Simulation summary

r2SCAN+rVV10 predicts that the reaction N2H4(g) + C2H5* → N2H3* + C2H6(g) (exchange with a surface group; the molecule's H atom bonds to the surface group's C atom, and the rest of the molecule stays on the surface) at a surface Ga atom on otherwise bare GaN(11-20) (N-H at a neighbouring site, 1.14 nm² periodic surface cell) has a QTAIM (Bader) charge of the reacting C atom at the transition state of -0.63 e, a QTAIM (Bader) charge of the reacting N atom at the transition state of -0.82 e and a QTAIM (Bader) charge of the reacting H atom at the transition state of 0.36 e.
LAK with a full core hole on r2SCAN geometries gives an O atom (neighbours In at 2.05 Å (which has 5 O), Zn at 2.16 Å (5 O), In at 2.28 Å (6 O), In at 2.29 Å (6 O)) in In-Ga-Zn oxide (amorphous, 2:1:3 metal atomic ratio) (sample 6, generated by quenching, no defect introduced, smeared by 1 eV, energy axis anchored to the peak position measured for ZnO) (remark: such values missed their lab check; a learned potential made the glass) a photon energy at which the O K-edge absorption cross section first reaches 0.25 Mb of 531.07 eV, a centre of gravity of the oxygen K-edge X-ray absorption spectrum over 528–548 eV of 538.05 eV, a 1st peak energy in O K-XANES (of 2 peaks) of 532.9 eV and an O K-edge XAS peak position (peak 2 of 2) of 539.9 eV.
r2SCAN ΔSCF predicts that a S–In defect pair (SO–InHf) in monoclinic hafnium oxide in P21/c, No. 14 (charge -1, on the O site with 3 Hf at 2.04 to 2.14 Å, atom: S with 1 In at 2.32 Å, 4 Hf at 2.41 to 3.10 Å and 6 O at 2.71 to 2.93 Å, part of the defect) (remark: such values missed their lab check, which had only other elements) has a S 2p XPS chemical shift vs. S on the O site (q = 0) of -0.03 eV, an initial-state component of the S 2p XPS chemical shift, referenced to sulfur substituting for oxygen in the 0 charge state of 0.05 eV and a final-state contribution to the S 2p core-level shift relative to S on the O site in charge state 0 of -0.08 eV.
LAK on r2SCAN geometries predicts that an O atom (bonded to 3 Ga; 3.87 Å from the defect) at interstitial H (charge -1; as a hydroxyl; nearest metals Ga at 2.3 Å, Ga at 2.5 Å, Ga at 2.5 Å, Ga at 2.6 Å and Ga at 2.7 Å) in In-Ga-Zn oxide (amorphous, 1:4:1 metal atomic ratio) (remark: such values missed their lab check; a learned potential made the glass; it may ionize in a larger cell; metals trap two of the electrons, and in HSE06 such forms are almost never as stable as charge +1) has a C_Q (e²qQ/h) of ¹⁷O of 4.84 MHz.
r2SCAN+rVV10 predicts that the etch step H2O2(g) → H2O (near the surface, with no covalent bond to it) + O (on the site's neighbour Si and a further C), with the surface's Si-C parted (the first reaction of H2O2 near the C-Si back bond of (*Si)3CH) on 4H-SiC(000-1), with one H on each top C atom (0.98 nm² cell) (remark: on the hexagonally stacked one of this polytype's two terraces) has a ΔE_ZPE of adsorption into the pre-reaction state of 0.03 eV and a ZPE correction to ΔE_rxn (product relative to separated reactants) of 0.10 eV.
r2SCAN+rVV10//rev-vdW-DF2 predicts that SiH2Cl2 adsorbed on Si-terminated IrSi(011) (axes b < a < c) precovered with 4.4 PF3 per nm² (in-plane cell area 1.57 nm²) (remark: the same calculation in rev-vdW-DF2 missed its lab check on clean surfaces) has a surface binding energy of the adsorbate, E_b (negative if bound) of -0.37 eV.
r2SCAN+rVV10 gives an orthorhombic (Pca2_1) Hf0.5Zr0.5O2(111) ferroelectric capacitor with Ru(0001) electrodes at zero bias (6 cation planes thick, ordered alloy, hcp Ru strained to fit the film, abrupt single-domain model, polarization counted from cubic fluorite, with Mo in place of the metal of the electrode's first plane at its top interface, polarized toward the top interface, at the interface that the polarization points toward) (remark: not checked against measurements) an areal density of Hf(film)–Mo(electrode) contacts of 17.7 per nm², a shortest contact distance between film Hf and electrode Mo atoms of 2.92 Å and a mean contact distance between the film's hafnium and the electrode's molybdenum atoms of 3.29 Å.
optB86b-vdW on r2SCAN geometries gives Ga diffusion by exchange with a vacancy in AlOs in Pm-3m, No. 221 (substituting for Os, as a complex with a vacant Os site) (remark: not checked against measurements; an upper bound; activation energies built on it missed their lab check) a migration barrier in all three dimensions of 2.98 eV and a maximum saddle-point energy of the dopant-moving jumps, with the lowest dopant–vacancy pair as zero of 2.24 eV.
HISS predicts that Zn on Si's site next to interstitial C in diamond cubic Si in Fd-3m (net spin 0 μB at charge 0 and 1 μB at charge -1, in a metastable form at charge 0) (remark: the same atoms are lower as another defect; such values missed their lab check) has an emission FWHM at 0 K for electron capture in charge state 0 of 0.12 eV and an emission FWHM at 0 K for hole capture in charge state -1 of 0.11 eV.
r2SCAN+rVV10 predicts that Pca2₁ HfO2 with 6.25% La on cation sites, compensated by vacancies on 1.56% of O sites (epitaxially strained to the (001) plane of the polar phase at -1% biaxial strain, in its own lowest-energy orientation, single Hf30La2O63 SQS) has an ECN(La) of 6.5, an average length of bonds to La of 2.381 Å, an ECN(Hf) of 6.7, an average length of bonds to Hf of 2.122 Å, an ECN(O) of 3.3 and an average length of bonds to O of 2.126 Å.
rev-vdW-DF2 predicts that the band of the O-H stretch of weakly hydrogen-bonded OH bonded to Si (the highest in wavenumber of 3 such; 2 modes per cell) at the reacting site after the step Zr-O-H* + HfCl4 → Zr-O-HfCl3* + HCl (earlier: ZrCl4 binds at O-H and loses Cl as HCl, then H2O replaces the grafted group's Cl with OH, releasing HCl (three times)) on hydroxylated α-cristobalite SiO2(101) (single silanols, 4.9 OH/nm²) (in-plane cell area of 1.6 nm²) (remark: such values missed their lab check in r2SCAN+rVV10; the product may have lower forms) has a mean harmonic wavenumber weighted by IR intensity of 3613 1/cm.
ωB97M-V//ωB97X-D3(BJ) gives the gas-phase dissociative ionization e⁻ + Ru(CO)2(tBu-dad) → Ru(CO)(tBu-dad) + CO⁺ + 2 e⁻ (tBu-dad: 1,4-di-tert-butyl-1,4-diazabutadiene) (remark: not checked against measurements; a ground state's spin is unsure) a 0 K thermochemical limit for the reaction of 16.05 eV.
r2SCAN+rVV10//rev-vdW-DF2 predicts that SiH3N(CH3)2 adsorbed on Si-terminated Mo3Si(110) precovered with 5.9 I per nm² (1.35 nm² cell) (remark: the same calculation in rev-vdW-DF2 missed its lab check on clean surfaces; it binds differently on the clean surface) has a shift in adsorption energy vs. the clean surface (positive if weaker) of 2.06 eV.
r2SCAN with semicore states predicts that a Zn atom (bonded to 4 O at 1.88 to 2.14 Å) in amorphous oxide of Ga and Zn in the atomic ratio 2:1 (undefected host, quenched structure no. 6) (remark: such values missed their lab check; a learned potential made the glass; the sign means little, as η is near 1) has a QCC C_Q for Zn-67 of -27.8 MHz.
HISS predicts that near-interface O_C in SiO2/4H-SiC (polar faces) (SiO2/4H-SiC(000-1) (C face) interface 2, site in the 4H-SiC 3.6 Å from the interface, 4 Si neighbours) (remark: one site in one model; one charge is only metastable; the same calculation in HSE06 missed its lab check) has a 0/-1 trap level above the valence band edge of 4H-SiC of 3.94 eV.
TASK on r2SCAN geometries gives GaN (P63mc) at a doping level of 1.2×10²¹ cm⁻³ (2.78% substitution of N by Sn) (periodic neutral impurities, r2SCAN lattice of the undoped host, spin-orbit coupling neglected) (remark: not checked against measurements; one dopant per cell can't show mixed charge states) a number of free carriers each dopant contributes to the host bands of 0.00.
RPBE gives a near-interface Ga dangling bond with three As back-bonds at HfO2/GaAs(110) (1.0 Å into the GaAs from interface 2, the lower (110) face of GaAs against HfO2, total charge 0, reaction: Ga• + NH3 → Ga-NH2 + H) (remark: one path at one site in one model; the released atom ends up bonded, not free; not checked against measurements) a reverse activation energy of 0.77 eV.
ωB97X-D3(BJ) predicts that the reactant complex of the gas-phase protolysis Hf(N(CH3)2)3Cp + CH3OH → Hf(N(CH3)2)3(CH3O) + CpH (singlet) has a S − S(separated reactants) at 298 K and 1 bar of -161.9 J/(mol K) and a q_Hirshfeld (first reactant fragment) of 0.05 e.
GGA-PBEsol gives the antipolar Pbca phase of HfO2 with Y substituted on 6.25% of the cation sites and 1.56% of the O sites vacant for charge compensation (epitaxially strained to the (111) plane of the polar phase at +2% biaxial strain, in its own lowest-energy orientation, single Hf30Y2O63 SQS) (remark: not checked against measurements) a total energy difference with respect to the Pca2_1 ferroelectric film of -7.2 meV per formula unit.
PBE0-D3(BJ) on r2SCAN+rVV10 geometries gives the reaction Sn-O + HBr → Sn-Br + H-O of one molecule with one Sn-O bond in SnO2 with an amorphous structure (single typical site: bond length 2.17 Å, Sn under attack with 6 O neighbors, departing O with 3 Sn neighbors and angles to the bond of 101° and 106°) (remark: a learned potential made the glass) a calculated Γ-point band gap of the cell before the molecule is introduced of 3.08 eV.
B3LYP-D4/C-PCM predicts that the third transition state in the aqueous cleavage of the Si-N bond of Si(NH2)(OH)2-NH2 (a cluster model of silicon nitride) by HO2⁻ (keeping its O-O bond) (3 further explicit waters, etchant at 1 mol/L, associative path; at this point: Si-N breaks) has a silicon–nitrogen separation along the bond to the leaving group of 2.597 Å and a modulus of the imaginary frequency ω_i of 82 1/cm.
transition-state theory on r2SCAN+rVV10 gives the reaction Si-O + HBr → Si-Br + H-O of one molecule with one Si-O bond in amorphous Hf2Si2O5N2 (at one 1.67 Å bond picked as typical, with the attacked Si bonded to 2 O and 2 N, and the leaving O to 2 Si at an angle of 129° to the bond) (remark: not checked against measurements; a learned potential made the glass; other bonds change too; the search is unsure in glasses with a metal; the highest of 2 saddles; includes the molecule's move from another atom, where it may react more easily; no tunnelling or back reaction) an intrinsic rate constant at 400 °C with the molecule in place at the bond (log10 of the value in s⁻¹) of 11.9 and an intrinsic rate constant at 900 °C with the molecule in place at the bond (log10 of the value in s⁻¹) of 12.1.
harmonic transition-state theory on rev-vdW-DF2 gives Mo((CH3)3CN)2Cl2* → Mo((CH3)3CN)Cl2* + (CH3)3CN* over Mo(110) at 6.8 preadsorbed Cl per nm² (in-plane cell area 1.75 nm²) (remark: this method missed its lab check on clean surfaces' barriers; a ligand has nearly left the adsorbed molecule; may be too fast, as any rise to the separated fragments isn't counted) a decadic logarithm of the forward rate coefficient in s⁻¹ at 200 °C of 4.7, a decadic logarithm of the forward rate coefficient in s⁻¹ at 300 °C of 6.0 and a decadic logarithm of the forward rate coefficient in s⁻¹ at 400 °C of 7.0.
r2SCAN+rVV10 gives a short-circuited V(001)/PbZr0.5Ti0.5O3(001)/V(001) capacitor with a tetragonal P4mm film (17 cation planes thick, ending in (Zr,Ti)O2, ordered alloy, bcc V strained to fit the film, abrupt single-domain model, planes counted from the interface that the polarization points away from) (remark: not checked against measurements; the electrode is strained by up to 5.3%) a layer-averaged cation Bader charge (cation layer 7) of 2.45 e, a layer-averaged cation Bader charge (cation layer 8) of 1.40 e, a layer-averaged cation Bader charge (cation layer 9) of 2.45 e, a layer-averaged cation Bader charge (cation layer 10) of 1.40 e, a layer-averaged cation Bader charge (cation layer 11) of 2.45 e and a layer-averaged cation Bader charge (cation layer 12) of 1.40 e.
HSE06 ΔSCF predicts that a Ga atom (bonded to 3 N at 2.01 to 2.03 Å; 0.0 Å from the defect's centre; 0.5 Å into the Al0.25Ga0.75N from the interface at the metal face (0001) of Al0.25Ga0.75N) at a Ga dangling bond (backed by three N) (charge 0; spin moment 1 μB; 0.5 Å into the Al0.25Ga0.75N from the interface at the metal face (0001) of Al0.25Ga0.75N) in a stack of SiO2 on the polar faces of Al0.25Ga0.75N (remark: atoms' shifts narrowly missed their lab check; one small model of the interface; the mean of any spin-split line) has an E_B(Ga 2p, with defect) − E_B(Ga 2p, same atom without defect) of 0.10 eV.
r²SCAN predicts that C on Ge's site next to Ga on Ge's site in diamond-cubic Ge in Fd-3m (at the measured lattice, charge -1) has an average Bader charge of 3 Ge atoms 2.6 Å from the defect center of 0.35 e, an average Bader charge of 3 Ge atoms 3.1 Å from the defect center of -0.10 e, an average Bader charge of 5 Ge atoms 4.0 Å from the defect center of -0.02 e, an average Bader charge of 2 Ge atoms 4.2 Å from the defect center of -0.01 e, an average Bader charge of 3 Ge atoms 4.3 Å from the defect center of -0.01 e and an average Bader charge of 3 Ge atoms 4.7 Å from the defect center of -0.02 e.
a mean-field microkinetic model on optB88-vdW//rev-vdW-DF2 (worse than guessing on published processes) gives thermal ALD of Ni2Al3 on Al-terminated Ni2Al3(10-11) from NiCp2, then AlCl3, then H2 (doses: 10 Pa for 2 s then 100 Pa for 10 s then 100 Pa for 10 s, with 5 s purges) (remark: this model missed its lab check; the model has no sink for the precursor's carbon, so any that stays limits growth; no growth of Ni2Al3; that may be false, as this functional puts deposition too far uphill) a net Al GPC at 100 °C of 0.00 atoms/nm² and a net Ni GPC at 100 °C of 0.00 atoms/nm².
r2SCAN on HSE06 geometries gives N on O's site next to N on O's site in theta-Al2O3 in C2/m (charge -1, spin 1/2, on the O site with 3 Al at a mean 1.79 Å and the O site with 3 Al at a mean 1.79 Å, about C2h symmetry, nucleus: O with 4 Al at 1.80 to 2.05 Å, 2.79 Å from the atom with the most spin, mean of 4 alike) (remark: this charge is never the stable one) a ¹⁷O NQCC of 1.19 MHz and an atomic spin population (Voronoi partitioning) of -0.003 electrons.
HISS gives hydrogen interstitial defect in amorphous In-Ga-Zn oxide of metal composition In:Ga:Zn = 2:3:1 (174-atom cell, configuration 6, Fermi energy at the conduction band edge, ½H2 reference) (remark: a learned potential made the glass; not checked against measurements) a defect formation energy at the lowest-energy site, q = +1 of -0.70 eV.
r2SCAN ΔSCF on r2SCAN+rVV10 geometries predicts that a surface Zn atom (bonded to 3 O and 2 F; 1.4 Å below the adsorbate-free surface's top heavy atom) beside intact adsorbed aniline on fluorinated w-ZnO(10-10), 11.9 F nm⁻² (θ = 0.75 nm⁻²) (remark: its lab check passed, but had no case like this; the surface is metastable, as it has a lower form; its calibration, in a metal, may not carry over; a bond of the surface opens) has a Zn 2p3/2 BE (vs. E_vac of the adsorbate-free surface, one-point calibration to experiment) of 1028.06 eV.
PBEsol ΔSCF on r2SCAN+rVV10 geometries predicts that a surface Ti atom (bonded to 5 Si, and to Br of the adsorbate; 0.1 Å above the adsorbate-free surface's top heavy atom) beside adsorbed atomic Br on clean C54-TiSi2(001) (θ = 0.64 nm⁻²) (remark: its lab check passed, but had no case like this; the thin slab distorts; the surface is metastable, as it has a lower form; includes a rearrangement of the slab; a bond of the surface opens) has a Ti 2p3/2 chemical shift referenced to the substrate's own Ti 2p3/2 line of 0.76 eV.
ωB97M-V/C-PCM//B3LYP-D4 gives the aqueous-phase Ge–O bond-breaking reaction between HF and GeH3-OH (associative pathway, 3 additional explicit waters, etchant concentration 1 mol/L) (remark: this method missed its lab check) a relative Gibbs energy of the adduct INT2 (25 °C, separated reactants as zero) of 1.9 kJ mol⁻¹ and a relative free energy of the product complex (PC) at 25 °C, with the sum of the isolated reactants set to zero of 18.3 kJ mol⁻¹.